1. Ru(CH2CHCHCH2)(PhEt) adsorbed on Ru(0001) precovered with 7.5 H per nm², 1.59 nm² cell, PhEt: ethylbenzene: rev-vdW-DF2 (remark: a bond is so stretched that an adsorbate may be little more than its pieces) maximum Ru-C bond length within the adsorbate 2.22 angstrom